Calculated properties

LAK on r2SCAN geometries gives an O atom (bonded to 2 In and 2 Zn; 3.46 Å from the defect) at interstitial H (charge -1; as a hydroxyl; nearest metals In at 2.4 Å, Zn at 2.5 Å, Zn at 2.5 Å, In at 2.6 Å and Zn at 3.4 Å) in amorphous In-Zn mixed oxide with a molar In-to-Zn ratio of 1:2 (remark: such values missed their lab check; a learned potential made the glass; it may ionize in a larger cell; metals trap two of the electrons, and in HSE06 such forms are almost never as stable as charge +1) a quadrupole coupling C_Q of ¹⁷O of 1.13 MHz.
r2SCAN+rVV10 predicts that monoclinic (P21/c) Hf0.5Zr0.5O2 with La on 3.12% of the cation sites and H on 1.56% of the anion sites (stress-free, one quasi-random Zr16Hf15LaO63H cell) has a mean Bader charge of La of 2.12 e, a mean Bader charge of Hf of 2.72 e, a mean Bader charge of Zr of 2.68 e, a mean Bader charge of O of -1.35 e and a mean Bader charge of H of -0.62 e.
transition-state theory on r2SCAN+rVV10 with PBEsol's prefactor gives Pd/Rh(111) (single adatom, B step, triangular microfacet) (remark: this method missed its lab check on barriers; the slab's magnetism may be an artefact; only a scale, as the barrier is under 3 kT) a rate per path of hopping on the terrace (400 °C) of 1.4e+11 s⁻¹.
PBEsol on rescaled r2SCAN geometries gives a He interstitial (Heᵢ) in Pt in Fm3̄m, cubic (preferred site, He(g) reference state) (remark: not checked against measurements; run without spin, though r2SCAN would give the crystal moments) a solution energy (without zero-point energy) of 5.10 eV and a solution energy (with zero-point energy from r2SCAN) of 5.21 eV.
harmonic transition-state theory on optB88-vdW//rev-vdW-DF2 predicts that IrF₆* → IrF₅* + F* on Ir(111) precovered with 7.8 O/nm² (simulation cell of 1.03 nm² in the surface plane) (remark: the same calculation in rev-vdW-DF2 missed its lab check on clean surfaces' barriers; may be too fast, as any rise to the separated fragments isn't counted) has a log10 of the forward rate constant in s⁻¹ (200 °C) of 0.2, a log10 of the forward rate constant in s⁻¹ (300 °C) of 2.3, a log10 of the forward rate constant in s⁻¹ (400 °C) of 3.8 and a log10 of the reaction probability per collision from the gas (300 °C, if the layer doesn't block it) of -0.1.
r²SCAN predicts that Zn at the Σ13(510)[001] symmetric tilt GB in bcc Mo (Mo-site substitution, solute areal density 1.32 nm⁻²) has a shortest Zn-Mo distance of 2.55 Å, a Bader charge of the Zn solute of -0.34 e and an expansion normal to the boundary, relative to the clean one of -0.04 Å.
G0W0@ωB97X-D3(BJ)//ωB97X-D3(BJ) predicts that gaseous COI2 (name: diiodooxocarbon) has a binding energy of occupied level 1 (counted from the highest, with levels of like energy grouped) of 9.9 eV, a binding energy of occupied level 2 (counted from the highest, with levels of like energy grouped) of 10.3 eV, a binding energy of occupied level 3 (counted from the highest, with levels of like energy grouped) of 10.5 eV, a binding energy of occupied level 4 (counted from the highest, with levels of like energy grouped) of 10.8 eV, a binding energy of occupied level 5 (counted from the highest, with levels of like energy grouped) of 11.0 eV and a binding energy of occupied level 6 (counted from the highest, with levels of like energy grouped) of 15.7 eV.
HSE06 + transition-state theory with r2SCAN prefactors predicts that an O vacancy capturing one H in amorphous In-Ti-O (In:Ti = 5:1) (averaged over sites) (remark: a learned potential made the glass; not checked against measurements; in r2SCAN it would probably ionise first at some sites) has a log10 of the lowest-barrier hop's rate per second (charge +1, H moves among the metals, at 100 °C) of -5.4, a log10 of the lowest-barrier hop's rate per second (charge +1, H moves among the metals, at 250 °C) of -0.1 and a log10 of the lowest-barrier hop's rate per second (charge +1, H moves among the metals, at 400 °C) of 2.9.
rev-vdW-DF2//r2SCAN+rVV10 predicts that OH adsorbed on bare amorphous HfO2 (coverage 0.84 per nm², intact) (remark: not checked against measurements; one small patch, and a learned potential made the glass) has an adsorption energy (negative if bound) of -2.16 eV.
CCSD(T) with measured sublimation enthalpies predicts that the reaction Ni(tmeda)Cl2(g) + 4/21 O3(g) → Ni(s) + 6/7 tmeda(g) + 2/7 HCN(g) + 4/7 CO(g) + 2 HCl(g) (tmeda: tetramethylethylenediamine) has a reaction enthalpy at 298 K of 0.94 eV.
optB88-vdW//rev-vdW-DF2 predicts that O₂_ads → 2 O_ads on Ru(0001) (CO precoverage = 5.9 nm⁻²) (simulation cell of 1.02 nm² in the surface plane) (remark: the same calculation in rev-vdW-DF2 missed its lab check on clean surfaces' barriers; no saddle, as the path falls straight to the products) has an energy of the proposed path's top above the separately adsorbed products of 3.62 eV.
r2SCAN on r2SCAN+rVV10 geometries predicts that one Ne atom in glassy La₂Si₂O₇ (bottleneck geometry for a single cell: centre to nearest atom of the empty glass 1.87 Å, shortest guest–glass separation Ne···O 2.37 Å) (remark: not checked against measurements; a learned potential made the glass; bonds of the glass change; the gas only turns or shifts at the saddle; the top is approximate, as no saddle converged) has a barrier to permeation (highest point of the easiest path through the glass, relative to the free gas) of 1.52 eV.